DFT-PBEsol predicts that wurtzite BP [P63mc] has a hole mass (harmonic mean over directions) of 0.361 m_e, a shear modulus (Hill average) of 164.0 GPa, a Young's modulus (Hill average) of 372.2 GPa, an elastic constant C11 of 413.1 GPa and an elastic constant C12 of 63.04 GPa. Experimentally, BP (F-43m) has a shear modulus of 136 GPa and a Young's modulus of 324 GPa.